DFT results

crystal	symmetry	functional	bulk modulus [GPa]	measured
Ca3Al2Si3O12	Ia-3d	r2SCAN	171	bulk modulus = 172 GPa (grossular, 298 K)